Simulation summary

DFT-r2SCAN gives Sm3Ga (Pm-3m) a bare conduction-electron plasma energy Ep of 3.99 eV, a lowest-energy plasmon of 12.83 eV, a −Re(ε)/Im(ε) at a wavelength of 633 nm of 0.34, a solar energy absorption of an opaque layer of 39 %, a visible light transmission (VLT) through a 10 nm film of 20 % and an interband ε2 averaged over 800–2500 nm of 31.